compound; theory; computed direct band gap [eV]; expt.
cubic perovskite BTO; GW (G₀W₀@PBE); 3.079; band gap = 3.41 eV (thermal gap from high-temperature equilibrium conductivity (above 600 C), conductivity minimum vs PO2)